Simulation summary

Formula & Symmetry & Case & Functional & Remark & Result \\
\hline
Sc$_{2}$HfGa & P4/mmm, No. 123 & (110) surface plane, 9.0 Å film & r2SCAN & - & near-Fermi-level density of states (DOS, window half-width ≈ 0.2 eV) 1.096 states/eV per atom \\
Ti$_{3}$WIr$_{2}$ & - & (110) film, about 9 Å thick ({110} on the underlying cubic axes), with Rh for the outermost Ir & HSE03 & - & near-Fermi-level density of states (DOS, window half-width ≈ 0.2 eV) 0.738 states/eV per atom \\
TiMo & Pmmn, No. 59 & (010) surface plane, 6.7 Å film & BLYP & - & near-Fermi-level density of states (DOS, window half-width ≈ 0.2 eV) 1.325 states/eV per atom \\
Ti3Sn & - & (110) film, about 10 Å thick & HSE06 & - & near-Fermi-level density of states (DOS, window half-width ≈ 0.2 eV) 0.609 states/eV per atom \\
CuO$_{2}$ (copper peroxide) & R-3m, No. 166 & sheet, 1 layer & PBEsol+D3(BJ) & - & near-Fermi-level density of states (DOS, window half-width ≈ 0.2 eV) 1.650 states/eV per atom \\
Ti$_{2}$NbRh$_{3}$ & P4/mmm, No. 123 & (110) surface plane, 6.2 Å film & r2SCAN & - & near-Fermi-level density of states (DOS, window half-width ≈ 0.2 eV) 0.783 states/eV per atom \\
SrPtZn & P4/nmm & - & rev-vdW-DF2 & - & near-Fermi-level density of states (DOS, window half-width ≈ 0.2 eV) 0.337 states/eV per atom \\
Mg$_{8}$Ag$_{6}$Sn & - & (10-11) film, about 13 Å thick (on the ordered crystal's own axes), with Pd for the outermost Ag & HSE06 & - & near-Fermi-level density of states (DOS, window half-width ≈ 0.2 eV) 0.345 states/eV per atom \\
MnFe$_{2}$PtNi$_{2}$ & P4mm, No. 99 & (110) surface plane, 7.4 Å film & HSE06 & not the ground state; doubtful: the cells may be in different spin or electronic states, so their differences needn't come from the stated change & near-Fermi-level density of states (DOS, window half-width ≈ 0.2 eV) 0.285 states/eV per atom; near-E$_{F}$ spin polarization -33.31 %; largest atomic spin magnetic moment 4.401 μB \\
Sc$_{3}$RuRh$_{2}$Ga$_{3}$ & P-62m, No. 189 & (10-10) surface plane, 6.3 Å film & r2SCAN+SOC & - & near-Fermi-level density of states (DOS, window half-width ≈ 0.2 eV) 0.604 states/eV per atom \\
CaPtGa$_{2}$ & Cmcm, No. 63 & - & r2SCAN & - & near-Fermi-level density of states (DOS, window half-width ≈ 0.2 eV) 0.397 states/eV per atom \\
Zr2TiAl & Fm-3m & - & HSEsol & - & near-Fermi-level density of states (DOS, window half-width ≈ 0.2 eV) 0.565 states/eV per atom; near-E$_{F}$ spin polarization -43.83 %; largest atomic spin magnetic moment 1.846 μB \\
NiCuTe & - & (001) film, about 12 Å thick (on the ordered crystal's own axes), with Mn for the outermost Cu & MS-PBEl & - & near-Fermi-level density of states (DOS, window half-width ≈ 0.2 eV) 0.408 states/eV per atom; near-E$_{F}$ spin polarization 14.87 %; largest atomic spin magnetic moment 3.997 μB \\
WCo$_{5}$Pt$_{6}$ & Cmmm, No. 65 & (010) surface plane, 5.7 Å film & r2SCAN & - & near-Fermi-level density of states (DOS, window half-width ≈ 0.2 eV) 0.754 states/eV per atom; near-E$_{F}$ spin polarization -48.75 %; largest atomic spin magnetic moment 2.157 μB \\
SnAsSe$_{3}$ & P6$_{3}$mc, No. 186 & sheet, 3 layers & r2SCAN+D3(BJ) & - & near-Fermi-level density of states (DOS, window half-width ≈ 0.2 eV) 0.496 states/eV per atom \\
MgNi3 & P63/mmc & - & SOGGA & - & near-Fermi-level density of states (DOS, window half-width ≈ 0.2 eV) 0.991 states/eV per atom; near-E$_{F}$ spin polarization -55.51 %; largest atomic spin magnetic moment 0.397 μB \\
Zr$_{2}$TiZn$_{3}$ & P4/mmm, No. 123 & (101) surface plane, 9.2 Å film & HISS & - & near-Fermi-level density of states (DOS, window half-width ≈ 0.2 eV) 0.668 states/eV per atom \\
Co$_{4}$CuGa$_{5}$ & P4/mmm, No. 123 & - & HSE06 & - & near-Fermi-level density of states (DOS, window half-width ≈ 0.2 eV) 0.289 states/eV per atom; near-E$_{F}$ spin polarization -16.35 %; largest atomic spin magnetic moment 1.171 μB \\
TiRu2Ge & - & (110) film, about 8 Å thick & HSE06 & - & near-Fermi-level density of states (DOS, window half-width ≈ 0.2 eV) 0.286 states/eV per atom \\
Ta$_{3}$W$_{2}$Mo & P2/m, No. 10 & (100) surface plane, 8.4 Å film & HSE06 & - & near-Fermi-level density of states (DOS, window half-width ≈ 0.2 eV) 0.670 states/eV per atom \\
MoPt$_{3}$Cu$_{2}$ & P4/mmm, No. 123 & (101) surface plane, 10.7 Å film & r2SCAN+SOC & - & near-Fermi-level density of states (DOS, window half-width ≈ 0.2 eV) 0.682 states/eV per atom \\
BaTiH$_{4}$ & R-3m, No. 166 & (11-20) surface plane, 8.6 Å film & BLYP & - & near-Fermi-level density of states (DOS, window half-width ≈ 0.2 eV) 0.359 states/eV per atom \\
Ti$_{3}$W$_{2}$Zn & - & (110) film, about 9 Å thick & r2SCAN & - & near-Fermi-level density of states (DOS, window half-width ≈ 0.2 eV) 1.218 states/eV per atom \\
Sc$_{2}$Sb & - & (101) film, about 7 Å thick, with Cu for the outermost Sc & WC & - & near-Fermi-level density of states (DOS, window half-width ≈ 0.2 eV) 0.383 states/eV per atom \\
(11-20)-oriented Sc4PdZnGa2 surface & R-3m, #166 & 9.3 Å thick layer & PBEsol & - & near-Fermi-level density of states (DOS, window half-width ≈ 0.2 eV) 0.875 states/eV per atom \\
PtAuGa2 & Pmc21 & (010) surface, 12.7 Å film & HSE06 & - & near-Fermi-level density of states (DOS, window half-width ≈ 0.2 eV) 0.208 states/eV per atom \\
Co$_{2}$Cu$_{2}$Al & I4/mmm, No. 139 & (001) surface plane, 14.2 Å film & LDA & - & near-Fermi-level density of states (DOS, window half-width ≈ 0.2 eV) 1.149 states/eV per atom; near-E$_{F}$ spin polarization -61.72 %; largest atomic spin magnetic moment 0.704 μB; MAE (positive for easy axis) -0.088 meV per atom; E$_{MCA}$/A of the film (> 0 for easy axis) -1.837 mJ/m²; orbital part of the moment on the most strongly magnetic element 0.025 μB \\
YIrSi$_{3}$ & I4mm, No. 107 & (100) surface plane, 8.3 Å film & PBEsol & - & near-Fermi-level density of states (DOS, window half-width ≈ 0.2 eV) 0.401 states/eV per atom \\
Ti$_{3}$Fe$_{2}$Pd & P4/mmm, No. 123 & - & TM & - & near-Fermi-level density of states (DOS, window half-width ≈ 0.2 eV) 0.598 states/eV per atom \\
AuAg & Pmma, No. 51 & (100) surface plane, 11.9 Å film & HSE06 & - & near-Fermi-level density of states (DOS, window half-width ≈ 0.2 eV) 0.222 states/eV per atom \\
OsAl & - & (110) film, about 11 Å thick, with Ru for the outermost Os & OFR2 & - & near-Fermi-level density of states (DOS, window half-width ≈ 0.2 eV) 0.888 states/eV per atom \\
HfNb$_{2}$MoC$_{4}$ & C2/m, No. 12 & - & r2SCAN+SOC & - & near-Fermi-level density of states (DOS, window half-width ≈ 0.2 eV) 0.405 states/eV per atom \\